When La₂BeGeO₆ (Fm-3m) is calculated with r²SCAN, the magnetic moment is 0.00 μ_B/atom.

When CsIn₂Te₄ (P-1) is calculated with r²SCAN+rVV10, the magnetic moment is 0.00 μ_B/atom.

We ran r²SCAN on Cs₂K (P4₂/mnm) and found that its magnetic moment is 0.00 μ_B/atom.

When B8SbAs5P2 (Pm) is calculated with r²SCAN, the magnetic moment is 0.00 μ_B/atom.

We ran r²SCAN on Co₃NiSi₄ (R3) and found that its magnetic moment is 0.00 μ_B/atom.

When Tl4WO5 (I4) is calculated with r²SCAN+U, the magnetic moment is 0.00 μ_B/atom.

When BaHf6N8 (P2/m) is calculated with r²SCAN+rVV10, the magnetic moment is 0.00 μ_B/atom.

We ran r²SCAN+U on Sr₃V₅O₁₂ (Ia-3d) and found that its magnetic moment is 0.35 μ_B/atom.

We ran HSE06 on iron sesquioxide (Imm2) and found that its magnetic moment is 0.00 μ_B/atom. In the lab, Fe2O3 (γ, spinel, Fd-3m) shows a saturation moment per atom of 0.46 μB.

We ran r²SCAN on MnPd₄Cd₃ (P2₁/m) and found that its magnetic moment is 0.00 μ_B/atom.

We ran r²SCAN on HfNi₇ (Fm-3m) and found that its magnetic moment is 0.40 μ_B/atom.

When Ti₁₃Ir₈Sn₃O₃ (R-3m) is calculated with r²SCAN, the magnetic moment is 0.00 μ_B/atom.